Simulation summary

Crystal & Space group & Theory & Remark & Effective mass of electrons [m0] \\
\hline
LiHTe & Ama2, no. 40 & r2SCAN & doubtful: two programs disagree under PBEsol & 0.57 \\